| Compound | System | Functional | Remark | Common logarithm of the fraction of sites occupied by the intact molecule at equilibrium at 250 °C, disregarding reactions |
|---|---|---|---|---|
| amorphous HfO2 with 6.7 OH per nm² | HfCl4 adsorbed on a full inhibitor layer of HCOOH (bound by HCOOH + OH* → CHO2* + H2O; 6.7 per nm²), less one molecule per cell,, 1.19 nm² cell, gas at 10 Pa | transition-state theory on HSE06-D3(BJ)//r2SCAN+rVV10 | not checked against measurements; one patch of a glass that a learned potential made; with estimated vibrations | -1.0 |
| clean copper (111) surface | hexanethiol adsorbed, 0.88 nm² cell, gas at 10 Pa | transition-state theory on optB88-vdW//r2SCAN+rVV10 | not checked against measurements; crowded by its periodic images | -2.6 |
| amorphous SiO2 with 4.1 OH per nm² | tricarbonyl(trimethylenemethane)ruthenium adsorbed, 1.45 nm² cell, gas at 10 Pa | transition-state theory on rev-vdW-DF2//r2SCAN+rVV10 | not checked against measurements; one patch of a glass that a learned potential made; the reference surface relaxed to a lower form; the slab has a lower form | -7.6 |
| amorphous Si3N4 with 4.3 NH2 and 4.3 NH per nm² | HfCl4 adsorbed on a full inhibitor layer of HCOOH (bound by HCOOH + NH2* → CHO2* + NH3; 4.3 per nm²), 1.16 nm² cell, gas at 10 Pa | transition-state theory on HSE06-D3(BJ)//r2SCAN+rVV10 | not checked against measurements; one patch of a glass that a learned potential made; the slab has a lower form; with estimated vibrations | 0.0 |